First-principles data

RbAcHgO3 [P2_1/m]; DFT-r2SCAN; distance to the convex hull 52 meV atom⁻¹; cohesive energy (E_coh) 4.26 eV atom⁻¹; ρ 6.75 g/cm³; formation energy with SOC -2.060 eV atom⁻¹
La8Ga2Sn [C2/m]; DFT-r2SCAN; width of the hyperbolic frequency range 0.00 eV; average interband ε₂ between 800 and 2500 nm 50
SrScPt2Zn2 [P-3m1]; DFT-r2SCAN; volume per atom 20.5 A^3/atom
Rb2SrUSe4 [P2/m]; r2SCAN+rVV10 shifted to the HSE06 gap; n(0) 2.10; high-frequency dielectric constant 4.39; RI at 589 nm 2.19; static electronic birefringence 0.127; birefringence at 589 nm 0.181; direct-transition absorption onset at α = 1 × 10⁴ cm⁻¹ 2.78 eV
Sc2Pd3 [Cmcm]; DFT-r2SCAN; E_form -0.89 eV atom⁻¹
Yb2S3 [Pnma]; DFT-r2SCAN; mean Bader charge on ytterbium atoms 1.83 e; mean Bader charge on sulfur atoms -1.22 e
Ca2Y2Rh3 [R-3m]; DFT-r2SCAN; E_form -0.60 eV atom⁻¹
Ba6NiPd2 [C2/m]; r2SCAN+rVV10 (remark: metallic, and in good metals electrons carry most of the heat); Pugh's ratio B/G 2.18; P-wave velocity V_P 2.17 km s⁻¹; transverse sound velocity 1.16 km s⁻¹; Debye velocity 1.29 km s⁻¹; θ_D 109 K; minimal lattice thermal conductivity (k_min) 0.20 W/(m·K)
Cd4OS3 [Pmn21]; DFT-r2SCAN; electron effective mass m* 0.15 m0
CsTlPaCl6 [P-31c]; r2SCAN+rVV10 shifted to the HSE06 gap; n(0) 1.71; high-frequency dielectric constant 2.94; RI at 589 nm 1.74; static electronic birefringence 0.044; birefringence at 589 nm 0.047; V_d 37
CuGe2SiAs4 [Fmm2]; DFT-r2SCAN; Bader volume averaged over Cu sites 15.9 Å^3; Bader volume averaged over Ge sites 20.1 Å^3; Bader volume averaged over Si sites 14.9 Å^3; Bader volume averaged over As sites 26.3 Å^3
Ti2TaCo [P4/mmm]; DFT-r2SCAN; free-carrier plasma energy without interband screening 4.20 eV; lowest principal unscreened plasma frequency 3.06 eV; lowest bulk plasmon energy 18.61 eV; plasmonic quality factor −ε_1/ε_2 at 633 nm 0.02; solar absorptance of an opaque sample 40 %; daylight transmittance of a 10 nm film 21 %
Sc2Pd3Ge2 [C2/m]; DFT-r2SCAN; volume per atom 17.0 A^3/atom
BaRhAuSb2 [P4/nmm]; DFT-HSE06; computed E_g 0.00 eV
Zr4Ru5In [P4/mmm]; DFT-r2SCAN; intraband plasma frequency 4.06 eV; v_F,rms 7.06 ×10⁵ m/s; figure of merit ρ_0λ 21.9 ×10⁻¹⁶ Ω m²; smallest principal plasma frequency 3.23 eV; maximum plasma frequency 4.42 eV; ρ × λ (best axis) 18.6 ×10⁻¹⁶ Ω m²
Ta4Mo3Cr [P4/mmm]; DFT-r2SCAN; Bader volume averaged over Ta sites 15.7 Å^3; Bader volume averaged over Mo sites 17.6 Å^3; Bader volume averaged over Cr sites 13.9 Å^3
Co16Ni13 [I-43m]; DFT-r2SCAN; magnetic moment 1.34 μ_B/atom
ordered YMg0.5Zn1.5Ga2 [P-4m2]; DFT-r2SCAN; Im ε_inter at ħω = 3 eV 18; Im ε_inter at ħω = 5 eV 7.1
Zr4CoC2 [Cmcm]; DFT-r2SCAN; volume per atom 15.7 A^3/atom
Zr3Ag [Imm2]; DFT-r2SCAN; E_form 0.02 eV atom⁻¹
VCrC2 [R-3m]; DFT-r2SCAN; magnetic moment 0.00 μ_B/atom
MgVSiO5 [P1]; r2SCAN+U; electron DOS effective mass 9.1 m0; electron effective density of states (Nc) at room temperature 6.9e+20 cm⁻³; gap to the next-higher conduction band in the same spin channel 0.01 eV; hole eff. mass 8.7 m0; m*_DOS,h 9.9 m0; 300 K effective density of valence-band states N_V 7.9e+20 cm⁻³
RbPa2S5 [Immm]; r2SCAN+rVV10; NN Pa–S separation 2.63 Å; NN Rb–S separation 3.43 Å
UGeO4 [I41/a]; r2SCAN+U; mean Bader charge on uranium atoms 2.74 e; mean Bader charge on germanium atoms 2.49 e; mean Bader charge on oxygen atoms -1.31 e
ZrAu3 [Pmmn]; DFT-r2SCAN; average interband ε₂ between 800 and 2500 nm 27
La4Ga2N [C2/m]; DFT-r2SCAN; magnetic moment 0.00 μ_B/atom
La4Pd5Cu2 [P2/m]; DFT-r2SCAN (remark: metallic, and in good metals electrons carry most of the heat); Pugh's ratio B/G 3.41; P-wave velocity V_P 3.73 km s⁻¹; transverse sound velocity 1.71 km s⁻¹; Debye velocity 1.93 km s⁻¹; θ_D 204 K; minimal lattice thermal conductivity (k_min) 0.50 W/(m·K)
C2H3BF4LiN [P2_1/c]; r2SCAN+rVV10 shifted to the HSE06 gap; direct-transition absorption onset at α = 1 × 10⁴ cm⁻¹ 8.90 eV; computed blueshift of the absorption onset from the bandgap 0.03 eV; direct-transition absorption onset at α = 10 × 10⁴ cm⁻¹ 8.97 eV; absorption coefficient at 589 nm from direct transitions 0.00 per μm; photovoltaic efficiency limit of a 0.5 μm film from direct optical transitions 0.0 %
V2Ni6Rh [C2/m]; DFT-r2SCAN; E_form -0.19 eV atom⁻¹
Ti2RhIr [Cmcm]; DFT-r2SCAN; free-carrier plasma energy without interband screening 2.40 eV; lowest principal unscreened plasma frequency 1.34 eV; lowest bulk plasmon energy 12.34 eV; solar absorptance of an opaque sample 44 %; daylight transmittance of a 10 nm film 19 %; width of the hyperbolic frequency range 0.00 eV
Zr4CoGa3 [Pmm2]; DFT-r2SCAN (remark: metallic, and in good metals electrons carry most of the heat); Pugh's ratio B/G 1.98; P-wave velocity V_P 5.37 km s⁻¹; transverse sound velocity 2.95 km s⁻¹; Debye velocity 3.29 km s⁻¹; θ_D 370 K; minimal lattice thermal conductivity (k_min) 0.89 W/(m·K)
TaVB4 [Immm]; DFT-r2SCAN; Ta-site V_zz 6.63 ×10²¹ V/m²; (V_xx − V_yy)/V_zz at the Ta site 0.23; magnitude of e²qQ/h at the Ta site 508 MHz; max. NQR freq. (Ta) 108 MHz; V-site V_zz 1.71 ×10²¹ V/m²; (V_xx − V_yy)/V_zz at the V site 0.50